Simulation summary

## CoGaSn (F-43m)
rSCAN results
density of electronic states g(E) within roughly 0.2 eV on either side of the Fermi level: 0.631 states/eV per atom
mean Fermi velocity ⟨v$_{F}$⟩: 6.383 10⁵ m/s

## hexagonal Ba$_{3}$La (P$\bar{6}$m2, no. 187), lattice fixed to that of Ba$_{3}$Sr
r²SCAN results
density of electronic states g(E) within roughly 0.2 eV on either side of the Fermi level: 1.865 states/eV per atom
direction-averaged ω$_{p}$: 2.013 eV
unscreened plasma energy in the basal plane: 2.102 eV
intraband plasma energy for polarisation parallel to the c axis: 1.823 eV
bulk resistivity × MFP, directional mean: 28.18 10⁻¹⁶ Ω m²
in-plane ρ$_{0}$ × λ (⊥ c): 24.80 10⁻¹⁶ Ω m²

## Nd2Ni2GeSi (P-6m2)
HISS results
density of electronic states g(E) within roughly 0.2 eV on either side of the Fermi level: 0.465 states/eV per atom
spin polarisation near the Fermi level: -53.62 %
largest local spin magnetic moment μ$_{spin}$: 3.064 μ_B

## CuAl5 (P-62m)
LDA (VWN) results
density of electronic states g(E) within roughly 0.2 eV on either side of the Fermi level: 0.407 states/eV per atom

## rhombohedral AuBa$_{2}$Si (R3m, no. 160)
optB86b-vdW results
density of electronic states g(E) within roughly 0.2 eV on either side of the Fermi level: 0.759 states/eV per atom
mean Fermi velocity ⟨v$_{F}$⟩: 3.169 10⁵ m/s

## hexagonal ReRh$_{3}$ (P6$_{3}$/mmc, no. 194)
HSE results
density of electronic states g(E) within roughly 0.2 eV on either side of the Fermi level: 0.809 states/eV per atom

## YSc3C2S2 (P3m1)
GGA-PBEsol results
density of electronic states g(E) within roughly 0.2 eV on either side of the Fermi level: 0.075 states/eV per atom
G$_{H}$: 89.64 GPa
E$_{Hill}$: 217.9 GPa
elastic stiffness constant C$_{11}$: 239.9 GPa
elastic stiffness constant C$_{12}$: 72.17 GPa
elastic stiffness constant C$_{13}$: 64.37 GPa

## orthorhombic AuIn$_{2}$Ir (Pmmm, no. 47)
r2SCAN+SOC results
density of electronic states g(E) within roughly 0.2 eV on either side of the Fermi level: 0.368 states/eV per atom
mean Fermi velocity ⟨v$_{F}$⟩: 7.464 10⁵ m/s

## hexagonal BNb$_{2}$P (P6$_{3}$/mmc, no. 194)
HISS results
density of electronic states g(E) within roughly 0.2 eV on either side of the Fermi level: 0.209 states/eV per atom
G$_{H}$: 165.5 GPa
E$_{Hill}$: 402.6 GPa
elastic stiffness constant C$_{11}$: 393.0 GPa
elastic stiffness constant C$_{12}$: 131.6 GPa
elastic stiffness constant C$_{13}$: 157.8 GPa

## trigonal S$_{5}$TeZr$_{3}$ (P3m1, no. 156)
vdW-DF3-opt1 results
density of electronic states g(E) within roughly 0.2 eV on either side of the Fermi level: 0.218 states/eV per atom

## hexagonal MgPPt (P$\bar{6}$m2, no. 187), lattice fixed to that of MgNiP
optB88-vdW results
density of electronic states g(E) within roughly 0.2 eV on either side of the Fermi level: 0.291 states/eV per atom
mean Fermi velocity ⟨v$_{F}$⟩: 9.532 10⁵ m/s

## orthorhombic La$_{2}$PtSn$_{3}$ (Imm2, no. 44)
HISS results
density of electronic states g(E) within roughly 0.2 eV on either side of the Fermi level: 0.414 states/eV per atom

## tetragonal GaMoRh$_{6}$ (P4/mmm, no. 123)
LDA results
density of electronic states g(E) within roughly 0.2 eV on either side of the Fermi level: 0.654 states/eV per atom

## hexagonal ordered W$_{0.2}$Mo$_{0.8}$C (P$\bar{6}$m2, no. 187)
HISS results
density of electronic states g(E) within roughly 0.2 eV on either side of the Fermi level: 0.127 states/eV per atom

## Ge7C (Pm)
r²SCAN results
density of electronic states g(E) within roughly 0.2 eV on either side of the Fermi level: 0.077 states/eV per atom

## rhombohedral AuNiYZn (R3m, no. 160), (0001) in-plane biaxial strain of +0.75%
r²SCAN results
density of electronic states g(E) within roughly 0.2 eV on either side of the Fermi level: 0.550 states/eV per atom
mean Fermi velocity ⟨v$_{F}$⟩: 5.515 10⁵ m/s
energy relative to the unstrained structure: 1.063 meV atom⁻¹
average in-plane normal stress (+ tensile, − compressive): 1.150 GPa

## hexagonal CaGeIn (P6$_{3}$/mmc, no. 194)
HISS results
density of electronic states g(E) within roughly 0.2 eV on either side of the Fermi level: 0.295 states/eV per atom

## trigonal As$_{2}$BaLaPd$_{2}$ (P$\bar{3}$m1, no. 164)
mBEEF results
density of electronic states g(E) within roughly 0.2 eV on either side of the Fermi level: 0.257 states/eV per atom

## MoSi2 (P4/mmm), on the lattice of FeSi2
r²SCAN results
density of electronic states g(E) within roughly 0.2 eV on either side of the Fermi level: 0.593 states/eV per atom
mean Fermi velocity ⟨v$_{F}$⟩: 4.007 10⁵ m/s

## trigonal Co$_{2}$Ge$_{2}$Pb (P$\bar{3}$m1, no. 164)
SCAN+rVV10 results
density of electronic states g(E) within roughly 0.2 eV on either side of the Fermi level: 0.633 states/eV per atom

## hexagonal NiP$_{2}$W (P6$_{3}$/mmc, no. 194)
LDA results
density of electronic states g(E) within roughly 0.2 eV on either side of the Fermi level: 0.249 states/eV per atom

## tetragonal Au$_{2}$CaMg (P4/mmm, no. 123), +1.2% shear, axes [100] and [001]
vdW-DF results
density of electronic states g(E) within roughly 0.2 eV on either side of the Fermi level: 0.412 states/eV per atom
mean Fermi velocity ⟨v$_{F}$⟩: 8.144 10⁵ m/s
energy relative to the unstrained structure: 0.273 meV atom⁻¹
σ$_{shear}$: 0.347 GPa

## tetragonal AlHfZn (I4mm, no. 107)
r2SCAN+rVV10 results
density of electronic states g(E) within roughly 0.2 eV on either side of the Fermi level: 0.479 states/eV per atom
mean Fermi velocity ⟨v$_{F}$⟩: 5.488 10⁵ m/s
direction-averaged ω$_{p}$: 5.156 eV
unscreened plasma energy in the basal plane: 5.834 eV
intraband plasma energy for polarisation parallel to the c axis: 3.416 eV
bulk resistivity × MFP, directional mean: 11.83 10⁻¹⁶ Ω m²

## monoclinic Co$_{2}$Fe$_{3}$ (C2/m, no. 12), +2.4% (001) biaxial strain, out-of-plane dimension fixed
GGA-PBEsol results
density of electronic states g(E) within roughly 0.2 eV on either side of the Fermi level: 0.788 states/eV per atom
spin polarisation near the Fermi level: -57.44 %
largest local spin magnetic moment μ$_{spin}$: 2.634 μ_B
energy relative to the unstrained structure: 19.46 meV atom⁻¹
average in-plane normal stress (+ tensile, − compressive): 11.18 GPa

## tetragonal CuSn$_{3}$Sr (I4mm, no. 107)
vdW-DF-C09 results
density of electronic states g(E) within roughly 0.2 eV on either side of the Fermi level: 0.306 states/eV per atom

## tetragonal Al$_{2}$LaZn$_{2}$ (I4/mmm, no. 139)
MS-PBEl results
density of electronic states g(E) within roughly 0.2 eV on either side of the Fermi level: 0.288 states/eV per atom

## trigonal C$_{5}$Nb$_{2}$Ta$_{2}$W (P3m1, no. 156)
optB88-vdW results
density of electronic states g(E) within roughly 0.2 eV on either side of the Fermi level: 0.668 states/eV per atom

## rhombohedral Al$_{5}$N$_{3}$P$_{2}$ (R$\bar{3}$m, no. 166)
LDA results
density of electronic states g(E) within roughly 0.2 eV on either side of the Fermi level: 0.178 states/eV per atom

## hexagonal OSc$_{2}$Zr (P6$_{3}$/mmc, no. 194)
LDA results
density of electronic states g(E) within roughly 0.2 eV on either side of the Fermi level: 0.771 states/eV per atom

## orthorhombic Ga$_{2}$GeSnSr$_{3}$ (Imm2, no. 44)
GGA-PBEsol results
density of electronic states g(E) within roughly 0.2 eV on either side of the Fermi level: 0.305 states/eV per atom

## trigonal Ga$_{4}$NP$_{2}$Sb (P3m1, no. 156), +2% strain applied along the [1$\bar{1}$00] axis
r²SCAN results
density of electronic states g(E) within roughly 0.2 eV on either side of the Fermi level: 0.086 states/eV per atom
energy relative to the unstrained structure: 1.316 meV atom⁻¹
applied uniaxial stress (σ > 0 for tension): 0.973 GPa

## rhombohedral ordered Si$_{0.5}$Ge$_{0.1}$Sn$_{0.4}$ (R3m, no. 160), under 1 GPa pressure
r2SCAN-L results
density of electronic states g(E) within roughly 0.2 eV on either side of the Fermi level: 0.024 states/eV per atom